First-principles data

bare RuAl (110) substrate, C atom (in C14H17Ru; bonded to H and 2 C, and to Ru of the surface) of reacted Ru(EtCp)2 (split into C14H17Ru (on Al and Ru) and H (on Ru)), coverage 1.00 per nm² | r2SCAN ΔSCF on r2SCAN+rVV10 geometries (remark: its lab check passed, but had no case like this; other products may be lower) | C 1s binding energy (referenced to the Fermi level, calibrated to one measured line): 283.79 eV
reduced-density amorphous InGaZnO₄ (ρ = 5.24 g cm⁻³), Ga atom (bonded to 4 O; 3.58 Å from the defect) at an O vacancy holding two H (charge +2; as one H on metal and a hydroxyl; the missing O was bonded to 2 Ga and 1 Zn; nearest metals Ga at 1.9 Å, Ga at 1.9 Å, Zn at 2.6 Å, In at 3.6 Å and Ga at 3.8 Å) | LAK on r2SCAN geometries (remark: such values missed their lab check; a learned potential made the glass) | ⁷¹Ga quadrupole coupling C_Q (eQV_zz/h): -20.4 MHz
anatase TiO₂ (I4₁/amd), Cu_Ti, charge -2, spin 1/2, about C2v symmetry, nucleus: Ti with 6 O at 1.83 to 2.02 Å, 2.99 Å from the atom with the most spin, mean of 4 alike | DD-PBE0 on HSE06 geometries (remark: not checked against measurements) | ⁴⁷Ti quadrupolar coupling constant: -12.8 MHz
reaction RuO(dmbd)* → Ru(dmbd)* + O* on Ru(10-11), dmbd: 2,3-dimethylbutadiene | r2SCAN+rVV10//rev-vdW-DF2 (remark: this method puts whole depositions too far uphill) | reaction energy at infinite separation of the adsorbed species: -0.19 eV